{"compound": "R-3m Tl2O(0001) on Fd-3m Si(111)", "method": "r²SCAN+rVV10 with HSE06 band edges", "hole barrier from Tl2O into Si [eV]": -0.257, "electron barrier from Si into Tl2O [eV]": -0.410}
{"compound": "hexagonal CaP(10-10) deposited on cubic GaAs(110)", "method": "r²SCAN+rVV10 with HSE06 band edges", "hole barrier from CaP into GaAs [eV]": -0.167, "electron barrier from GaAs into CaP [eV]": -0.446}
{"compound": "orthorhombic MoO3(100) deposited on rhombohedral NaTmS2(10-11)", "method": "r²SCAN+rVV10 with HSE06 band edges", "remark": "4f levels left out", "hole barrier from MoO3 into NaTmS2 [eV]": -2.77, "electron barrier from NaTmS2 into MoO3 [eV]": -2.73}
{"compound": "rhombohedral SnSb2Te4(0001) deposited on hexagonal WSe2(0001)", "method": "r²SCAN+rVV10 with HSE06 band edges", "hole barrier from SnSb2Te4 into WSe2 [eV]": 0.288, "electron barrier from WSe2 into SnSb2Te4 [eV]": -0.910}
{"compound": "monoclinic YNbO4(22-1) deposited on rhombohedral Sb2Te3(0001), coincidence cell 2", "method": "r²SCAN+rVV10 with HSE06 band edges", "hole barrier from YNbO4 into Sb2Te3 [eV]": -3.16, "electron barrier from Sb2Te3 into YNbO4 [eV]": 1.81}
{"compound": "monoclinic HfO2(11-1) deposited on tetragonal Ca4Sb2O(001)", "method": "r²SCAN+rVV10 with HSE06 band edges", "hole barrier from HfO2 into Ca4Sb2O [eV]": -4.27, "electron barrier from Ca4Sb2O into HfO2 [eV]": 0.0356}
{"compound": "Pnma SrIn2O4(001) on Fm-3m Li2O(111), fit 2", "method": "r²SCAN+rVV10 with HSE06 band edges", "hole barrier from SrIn2O4 into Li2O [eV]": -1.27, "electron barrier from Li2O into SrIn2O4 [eV]": -4.45}
{"compound": "orthorhombic TcP3(100) deposited on ferroelectric orthorhombic HfO2(100)", "method": "r²SCAN+rVV10 with HSE06 band edges", "hole barrier from TcP3 into HfO2 [eV]": 3.68, "electron barrier from HfO2 into TcP3 [eV]": -1.41}